{"formula": "nickel monoaluminide", "sg": "Pm-3m", "case": "Re impurity, rich limits set by the pure elements or spontaneous vacancies, ignoring other compounds", "xc": "optB86b-vdW on r2SCAN geometries", "remark": "the same calculation in r2SCAN missed its lab check", "equilibrium activation energy of diffusion by Ni vacancies, from its most stable site (Ni-rich) [eV]": 4.50, "equilibrium activation energy of diffusion by Ni vacancies, from its most stable site (Al-rich) [eV]": 3.34}
{"formula": "nickel disilicide", "sg": "Fm-3m", "case": "Hf impurity, rich limits set by the pure elements or spontaneous vacancies, ignoring other compounds", "xc": "RPBE on r2SCAN geometries", "remark": "the same calculation in r2SCAN missed its lab check; this route is in doubt", "equilibrium activation energy of diffusion by Ni vacancies, from its most stable site (Ni-rich) [eV]": 7.05, "equilibrium activation energy of diffusion by Ni vacancies, from its most stable site (Si-rich) [eV]": 4.70}